At the WC level, fluorite-type BaCl2 (remark: doubtful) shows an electron effective mass of 0.94 m_e.
At the vdW-DF-cx level, Ta3C2 (P63/mmc) shows a density of states within about 0.2 eV of the Fermi level of 0.575 states/eV per atom.
At the DFT (PBEsol) level, Mg2ZrSiO6 (Pmm2) (on the lattice of Mg2ZrTiO6) shows a mean distance to the nearest neighbour of 1.854 Å and a mean distance from the Si site to its 5 nearest neighbours of 1.816 Å.
At the DFT (PBE) level, ZnCdSeTe (R3m) (ε_biax = -1.2% in the (10-10) plane) shows a lattice constant c of 21.10 Å, a density of 5.500 g/cm³, a mean distance to the nearest neighbour of 2.565 Å, a shortest distance from Se to its first shell of neighbours of 2.465 Å, a longest distance from Se to its first shell of neighbours of 2.674 Å and a strain normal to the (10-10) plane of 1.054 %.